When Zn5SeTe4 in I-4 is calculated with GGA-PBEsol, the second-order elastic constant C13 is 42.11 GPa, the second-order elastic constant C33 is 74.21 GPa, the second-order elastic constant C44 is 33.51 GPa, the Poisson's ratio (Voigt–Reuss–Hill average) is 0.296, the polycrystalline longitudinal sound velocity is 3.888 km s⁻¹ and the transverse acoustic velocity vT in polycrystalline form is 2.094 km s⁻¹.
We ran HSE on rubidium lithium zinc fluoride (RbLiZnF6) in P312 and found that its atomic volume is 15.9 A^3/atom.
We ran vdW-DF3-opt1 on zirconium vanadium niobium nitride (ZrVNb2N4) in Pmm2 (remark: doubtful: it includes the strain energy of another functional's geometry) and found that its formation energy per atom is -1.45 eV per atom.
We ran GGA-PBEsol on intermetallic Ca2PdRh in Fm-3m (remark: doubtful) and found that its Fermi-surface average of vF is 7.174 10⁵ m/s.